DFT results

formula & space group & system & theory & remark & DOS within ~0.4 eV of E$_{F}$ [states/eV per atom] \\
\hline
Au1 Cu2 Sn1 & No. 38 & - & BLYP & - & 0.299 \\
iron(II) selenide (FeSe) & - & As$_{Se}$ in a sheet, 12.5% As doping & DFT-PBE & doubtful & 0.850 \\
TaW3S4Se4 & P3m1 & neutral Ta-on-W antisite (next to 6 Se), 36-atom cell & PBE+D3(BJ) & doubtful & 0.282 \\
Au1 S1 Ta5 & No. 216 & - & optB88-vdW & - & 0.593 \\
ordered GaAs$_{0.5}$Sb$_{0.5}$ & No. 156 & - & DFT (LDA) & - & 0.053 \\
Nb3W3C5 & Cm & B substituting for C (site 1 of 3), 20% B & DFT-PBE & - & 0.400 \\
Au5Bi & R32 & - & DFT-PBEsol & - & 0.303 \\
Al5 Cu1 Mo1 W1 & No. 123 & Hf$_{W}$, substitution level 1/4 & DFT-r2SCAN & - & 0.216 \\
ZrTi3N4 & Cmmm & Bi substituting for Zr, 1 in 4 & DFT-PBE & - & 0.441 \\
Zr2Ti2Si3Ge & P1 & neutral Si-on-Ge antisite, 32-atom cell & DFT-PBEsol & - & 0.406 \\
HfZnGa & P-62m & - & DFT-PBEsol & - & 0.378 \\
AgCuAl6 & Pmmm & - & vdW-DF & doubtful & 0.301 \\
silver arsenide (Ag$_{3}$As) & No. 194 & v$_{As}$ (q = 0), 24-atom supercell & DFT-r2SCAN & - & 0.289 \\
Ti2NbN3 & Immm & - & DFT-PBE & - & 0.442 \\
Co3 Fe2 Ni3 & No. 47 & Pt$_{Co}$ (next to 2 Co, 4 Fe and 6 Ni), 16.7% Pt doping & DFT-PBEsol & doubtful: the average over energy may be far from the value at the Fermi level itself, and can even change the other way & 0.873 \\
TiMo3S4Se4 & Pmm2 & neutral Mo-on-Se antisite (next to 2 Mo and 1 Ti), 24-atom cell & r2SCAN+rVV10 & - & 0.273 \\